First-principles data

With ωB97X-D3(BJ), we obtain for the reactant complex of the gas-phase reaction HfCpCl3 + Si(OH)2(OSiH3)2 → Hf(OSi(OH)(OSiH3)2)CpCl2 + HCl (singlet; second reactant: a molecular model of a geminal silanol; surface modeled: silica) an entropy at 298 K and 1 bar relative to the separated reactants of -223.4 J/(mol K) and a total Hirshfeld charge on the first reactant's atoms of -0.08 e.
Calculations on O vacancy in amorphous In–Ga–Zn–O with a cation ratio In:Ga:Zn of 1:1:4 (156-atom sample no. 5, Fermi level at the conduction band minimum, against ½O2) with DFT-HSE06 (remark: a learned potential made the glass; not checked against measurements; corrected for the glass's own relaxation) yield a formation energy at the most stable site (charge +2) of 2.27 eV.
Calculations on a Ga atom (with a share of the trapped electrons; neighbours O at 1.88, 1.98 and 2.01 Å; nearest metal In at 2.75 Å; 2.5 Å from the defect) at interstitial H (charge -1; as a hydroxyl; nearest metals Ga at 2.5 Å, Ga at 2.7 Å, In at 2.8 Å, In at 3.0 Å and Ga at 3.2 Å) in non-crystalline In–Ga–Zn oxide with [In]:[Ga]:[Zn] = 2:3:1 with DFT-r2SCAN (remark: a learned potential made the glass; it may ionize in a larger cell; metals trap two of the electrons, and in HSE06 such forms are almost never as stable as charge +1) yield a gain of s electrons in the atom's sphere (relative to the same atom without the defect) of 0.17.
With r2SCAN+rVV10, we obtain for bis(ethylcyclopentadienyl)ruthenium adsorbed on a full inhibitor layer of pyridine (bound by pyridine → C5H4N* + ½ H2; 4.5 per nm²) on clean TiN (100) facet (1.78 nm² cell) (remark: not checked against measurements) a molecular adsorption energy (negative if bound) of -0.70 eV.
With DFT-PBEsol, we obtain for polar orthorhombic (Pca21) HfO<sub>2</sub> with Si on 6.25% of the cation sites ((001) film at -3% biaxial strain, one quasi-random Hf30Si2O64 cell, uniform polarization reversal through the tetragonal structure) (remark: not checked against measurements; the tetragonal structure is distorted) a switching barrier of 94.5 meV per formula unit, an energy of the reversed state relative to the start, with the dopants left in place of 12.4 meV per formula unit and a spontaneous polarization (half the charge switched along c) of 57.4 μC/cm².
With r2SCAN+rVV10, we obtain for one H2 molecule in SiO<sub>2</sub> with an amorphous structure (at one cell's bottleneck, in a ring of 9 Si and 9 O atoms, centred 2.6 Å from the nearest atom of the undisturbed glass, closest contact H to O 2.39 Å) (remark: not checked against measurements; a learned potential made the glass; one of the path's saddles is unconfirmed, so the barrier may be too low) a barrier to permeation (highest point of the easiest path through the glass, relative to the free gas) of -0.01 eV, a barrier to diffusion (highest point of the easiest path through the glass, relative to the lowest site) of 0.11 eV and a zero-point correction to the barrier to permeation of 0.06 eV.
Calculations on Co(CO)<sub>3</sub>(NO) adsorbate on the clean (111) surface of copper (coverage 1.14 per nm², intact) with r2SCAN+rVV10 (remark: this method missed its lab check) yield an adsorption energy (negative if bound) of -1.11 eV.
With PBEsol on r2SCAN+rVV10 geometries, we obtain for the Ruddlesden–Popper (RP) compound Sr<sub>4</sub>Ti<sub>3</sub>O<sub>10</sub> ((001) film at +1% biaxial strain, space group Fmm2, the ideal Ruddlesden-Popper cell's axes a ≤ b) (remark: not checked against measurements) a mean Born effective charge of O along a of -3.06 e, a mean Born effective charge of O along b of -3.06 e and a mean Born effective charge of O along c of -2.95 e.
With ωB97M-V/C-PCM//B3LYP-D4, we obtain for the aqueous Si(OH)<sub>2</sub>F-OSiH<sub>3</sub> + HF reaction (Si–O cleavage, SiO<sub>2</sub> cluster model) (no further explicit waters, etchant at 1 mol/L, an alternative to the lowest path found, associative path) (remark: this method missed its lab check; the vibrations don't confirm a saddle) a Gibbs energy barrier at 25 °C (largest rise from the reactants or any minimum reached first) of 101.7 kJ/mol.
Calculations on dissociative electron attachment to gas-phase POI yielding PO⁻ + I with PBE0-D3(BJ)//ωB97X-D3(BJ) (remark: not checked against measurements) yield a thermochemical threshold energy at 0 K of 1.19 eV.
With DFT-PBEsol, we obtain for polar o-Hf<sub>0.5</sub>Zr<sub>0.5</sub>O<sub>2</sub> with 3.12% of the cations replaced by Ca and 1.56% of the O sites left vacant as compensation ((111) film at +2% biaxial strain, one quasi-random Zr16Hf15CaO63 cell, single domain, axis 1 the long one and 3 along the polarization as counted from fluorite) (remark: not checked against measurements) an elastic constant C11 of 291 GPa, an elastic constant C22 of 358 GPa, an elastic constant C33 of 360 GPa, an elastic constant C23 of 115 GPa, an elastic constant C13 of 88 GPa and an elastic constant C12 of 112 GPa.
With r2SCAN + one-dimensional multiphonon theory with HSE06 coupling, we obtain for a substitutional P impurity at the N site in β-Si<sub>3</sub>N<sub>4</sub> [P6<sub>3</sub>/m] (on the N site with 3 Si neighbours at a mean 1.73 Å, net spin 0 μB at charge +2 and 1 μB at charge +1) (remark: one charge is never the lowest (negative U); other routes probably dominate; depends on where the coupling is taken; such values missed their lab check badly, and real capture can be far faster) a direct multiphonon capture cross-section at 300 K (electron capture at charge +2) of 2.1e-20 cm².
Calculations on the gas-phase reaction AlH(CH3)2 → Al(CH3) + CH4 with optB88-vdW//PBE0-D3(BJ) (remark: the same calculation in ωB97M-V missed its lab check on main-group barriers) yield an activation enthalpy at 298 K (one step) of 273.4 kJ/mol.
With ωB97M-V/C-PCM//B3LYP-D4, we obtain for the combined attack of HF(aq) and H<sub>3</sub>O⁺(aq) that cleaves the Si–N bond in silicon nitride modeled as the cluster Si(NHSiH<sub>3</sub>)(NH<sub>2</sub>)<sub>2</sub>-NH<sub>2</sub> (3 further explicit waters, etchant at 1 mol/L, its parts already together, associative path) (remark: this method missed its lab check) a Gibbs energy of the fourth transition state relative to the separated reactants (Si-F forms, 25 °C) of -72.6 kJ/mol, a Gibbs energy of the fourth intermediate relative to the separated reactants (adduct, 25 °C) of -171.3 kJ/mol, a Gibbs energy of the fifth transition state relative to the separated reactants (Si-N breaks, 25 °C) of -139.5 kJ/mol and a Gibbs energy of the product complex relative to the separated reactants (25 °C) of -166.5 kJ/mol.
Calculations on a substitutional Hf impurity at the Al site next to an Al-site vacancy in wurtzite AlN [P6<sub>3</sub>mc] (in its lowest form at each charge) with DD-r2SCAN (remark: not checked against measurements) yield a lowest principal value of the elastic dipole (positive if it expands the crystal) (charge -1, Fermi level at the valence band top) of -4.5 eV, a middle principal value of the elastic dipole (positive if it expands the crystal) (charge -1, Fermi level at the valence band top) of 23.2 eV and a highest principal value of the elastic dipole (positive if it expands the crystal) (charge -1, Fermi level at the valence band top) of 24.8 eV.
With PBEsol on r2SCAN+rVV10 geometries, we obtain for N-bound H⁺ at the 180° (10-10) DW in wz-AlN (the zigzag inversion boundary IDB*, charge +1, one defect per 93 Å² of wall) (remark: not checked against measurements; the defect partly reverses its neighbours; uncorrected for its images' field, which can attract the wall) a binding energy to the wall (positive if they attract) of 0.548 eV and a size of its energy difference between the two domains of 0.000 eV.